DFT results

[PBEsol on HSE06 geometries] orthorhombic HfO2 (space group Pca21, No. 29), Al–Si complex (AlHf–SiHf), charge 0, spin 1/2, about C1 symmetry, nucleus: Hf with 7 O at 2.04 to 2.25 Å, 2.25 Å from the atom with the most spin (remark: a lower, rearranged state exists; the electron may be partly the host's own; the isotropic part lacks core polarization): ¹⁷⁷Hf isotropic hyperfine parameter a_iso = -11.2 MHz, ¹⁷⁷Hf anisotropic hyperfine parameter b (A∥ = a + 2b) = -0.36 MHz